Ru [P6_3/mmc], Ta randomly substituted for Ru, 3.1 defects per 100 lattice sites | GGA-PBEsol | density 12.9 g/cm³ | volume change from the perfect crystal with as many sites (uncertain by 0.5 points or more) 0.9 %
solid Y(C5H4SiMe3)3 (C5H4SiMe3 has SMILES C[Si](C)(C)c1cc[cH-]c1), molecular crystal, space group Pbca, Z = 8 | rev-vdW-DF2 | density 1.294 g/cm³ | shortest lattice constant 8.147 Å | middle lattice constant 21.994 Å | longest lattice constant 28.687 Å